First-principles data

beryllium gallium aluminum oxide (Be2Ga2Al4O11) (C2/c) by PBEsol -> shear modulus 114 GPa, Young's modulus 284 GPa
tin molybdenum oxide (Sn2Mo3O8) (R3m) by r2SCAN -> shear modulus 26 GPa, Young's modulus 64 GPa
rhodium palladium zinc telluride (Rh2Pd6Zn6Te) (P4mm) by r2SCAN -> shear modulus 51 GPa, Young's modulus 137 GPa
LiTlMg2Zn4S8 (P-4) by r²SCAN+rVV10 -> shear modulus 25 GPa, Young's modulus 66 GPa
ordered Ga0.25Al0.75N (Pmn21) by r2SCAN -> shear modulus 128 GPa, Young's modulus 318 GPa
Ca8GaGe3 (Pm-3m) by PBEsol -> shear modulus 16 GPa, Young's modulus 43 GPa
Ba2HfTaO6 (P63/mmc) by r2SCAN -> shear modulus 85 GPa, Young's modulus 216 GPa
yttrium protactinium arsenide (YPaAs2) (P4/nmm) by r2SCAN -> shear modulus 58 GPa, Young's modulus 145 GPa
Pt3CuAl (Cmcm) by r2SCAN -> shear modulus 75 GPa, Young's modulus 203 GPa
magnesium vanadium oxide (Mg2VO4) (I41/amd) by r²SCAN+U -> shear modulus 54 GPa, Young's modulus 146 GPa
Ca3Pd2 (R-3) by r2SCAN -> shear modulus 20 GPa, Young's modulus 51 GPa
calcium bismuth iodide (Ca2BiI) (C2/c) by r2SCAN -> shear modulus 17 GPa, Young's modulus 41 GPa